First-principles data

crystal, case, method, remark, Bader charge of Hf (ground state) [e], "Bader charge of Hf (with the core hole, counting its charge) [e]"
"hydroxylated monoclinic HfO2(-111), with 2.3 terminal OH and 2.3 bridging OH per nm²", "surface Hf atom (bonded to 6 O, and to N of the adsorbate; 1.5 Å below the adsorbate-free surface's top heavy atom) beside the adsorbed product of the step O-H* + O-Hf(NEt2)3* → (O)2Hf(NEt2)2* + HNEt2 (earlier: Hf(NEt2)4 binds at O-H and loses NEt2 as HNEt2), coverage 0.76 per nm²", r²SCAN on r²SCAN+rVV10 geometries, the product may have lower forms, 2.63, 2.75